Computed values

HfCl4 adsorbed on Ge(100)-(2×1), with one OH and one H on each dimer, and every OH on the same side of the row, coverage 0.78 per nm², intact by ωB97M-V//r2SCAN+rVV10 (remark: not checked against measurements; at best metastable, as a reacted form is lower in r2SCAN+rVV10) → electronic adsorption energy ΔE_ads, exothermic negative -1.87 eV
Ru(C2H5)Cp(CO)2 adsorbed on Ru(0001) precovered with 3.1 C2H5 per nm², surface cell area 1.59 nm² by r2SCAN+rVV10//rev-vdW-DF2 (remark: the same calculation in rev-vdW-DF2 missed its lab check on clean surfaces) → adsorbate binding energy (negative = attractive) -3.25 eV, coverage-induced change in adsorption energy from the clean surface (positive if weaker) 0.07 eV
H2S(ads) on clean Nb(110), associative (non-dissociative) adsorption at 0.81 nm⁻² by rev-vdW-DF2 (remark: the same calculation in r2SCAN+rVV10 missed its lab check; at best metastable, as a reacted form is lower in r2SCAN+rVV10) → electronic adsorption energy ΔE_ads, exothermic negative -1.12 eV
Pt(MeCp)Me3 adsorbed on amorphous Al2O3 with 7.2 F per nm², coverage 0.90 per nm², intact by ωB97M-V//r2SCAN+rVV10 (remark: not checked against measurements; one small patch, and a learned potential made the glass; the surface is metastable, as it has a lower form) → electronic adsorption energy ΔE_ads, exothermic negative -1.15 eV
SiH2F2 on Co/Si-terminated CoSi(100) by RPBE//rev-vdW-DF2 (remark: the same calculation in rev-vdW-DF2 missed its lab check; some starts fell apart, so it may be short-lived) → adsorbate binding energy (negative = attractive) -0.66 eV, formation energy w.r.t. HF(g) + SiH4(g) + H2(g) -2.88 eV
WCl6/C54-TiSi2(001), clean surface, associative (non-dissociative) adsorption at 0.64 nm⁻² by rev-vdW-DF2 (remark: not checked against measurements; the thin slab distorts; the surface is metastable, as it has a lower form; at best metastable, as a reacted form is lower in r2SCAN+rVV10) → electronic adsorption energy ΔE_ads, exothermic negative -3.83 eV
Mo(CO)6 on low-cristobalite SiO2(101) with OSiMe3 and OH densities of 2.4 and 2.4 per nm², respectively, associative (non-dissociative) adsorption at 0.61 nm⁻² by RPA+rSE@PBEsol//r2SCAN+rVV10 (remark: not checked against measurements; one of several forms of this termination) → electronic adsorption energy ΔE_ads, exothermic negative -0.51 eV
NF3 over Ir(111) partly covered by a (2×2) O adlayer of one-quarter monolayer in fcc threefold hollows, associative (non-dissociative) adsorption at 0.98 nm⁻² by vdW-DF2 (remark: not checked against measurements; at best metastable, as a reacted form is lower in r2SCAN+rVV10) → electronic adsorption energy ΔE_ads, exothermic negative -0.22 eV
Al(Me-amd)(CH3)2 adsorbed on Ni(111), Me-amd: N,N'-dimethylacetamidinate by r2SCAN+rVV10//rev-vdW-DF2 (remark: the same calculation in rev-vdW-DF2 missed its lab check) → adsorbate binding energy (negative = attractive) -2.11 eV, formation energy w.r.t. Al(s) + CH4(g) + NH3(g) + H2(g) 3.15 eV
SiH2F2 on Ni/Si-terminated NiSi(111) by r2SCAN+rVV10//rev-vdW-DF2 (remark: the same calculation in rev-vdW-DF2 missed its lab check) → adsorbate binding energy (negative = attractive) -0.30 eV, formation energy w.r.t. HF(g) + SiH4(g) + H2(g) -2.91 eV
SiMe3(NEt2) adsorbed on β-Si3N4(0001) with 6.0 F and 6.0 NH per nm², coverage 0.67 per nm², intact by ωB97M-V//r2SCAN+rVV10 (remark: not checked against measurements) → electronic adsorption energy ΔE_ads, exothermic negative -0.65 eV
Cu(iPr-amd) adsorbed on Al-terminated θ-CuAl2(001), iPr-amd: N,N'-diisopropylacetamidinate by optB88-vdW//rev-vdW-DF2 (remark: the same calculation in rev-vdW-DF2 missed its lab check) → adsorbate binding energy (negative = attractive) -4.43 eV, formation energy w.r.t. Cu(s) + CH4(g) + NH3(g) + H2(g) 5.03 eV
NH2 on hydroxyl-covered wurtzite ZnO(0001), bridging OH density 5.6 nm⁻², associative (non-dissociative) adsorption at 0.92 nm⁻² by rev-vdW-DF2//r2SCAN+rVV10 (remark: not checked against measurements; the gap nearly closes, so it's sensitive to the cell and method; the slab has an unscreened polarization field) → electronic adsorption energy ΔE_ads, exothermic negative -1.10 eV
2,2,6,6-tetramethyl-3,5-heptanedione (enol) adsorbed on bare Mo(110), associative (non-dissociative) adsorption at 0.65 nm⁻² by rev-vdW-DF2 (remark: the same calculation in r2SCAN+rVV10 missed its lab check) → electronic adsorption energy ΔE_ads, exothermic negative -2.72 eV
trifluoroacetylacetone (enol) adsorbed on hydroxylated monoclinic ZrO2(-111), with 4.5 bridging OH per nm², coverage 0.75 per nm², intact by r2SCAN+rVV10 (remark: not checked against measurements; at best metastable, as a reacted form is lower in r2SCAN+rVV10; a bond of the surface opens) → electronic adsorption energy ΔE_ads, exothermic negative -1.70 eV
pyridine adsorbed on Si(100)-(2×1), with one NH2 and one H on each dimer, and every NH2 on the same side of the row, associative (non-dissociative) adsorption at 0.85 nm⁻² by r2SCAN+rVV10 (remark: not checked against measurements) → electronic adsorption energy ΔE_ads, exothermic negative -0.49 eV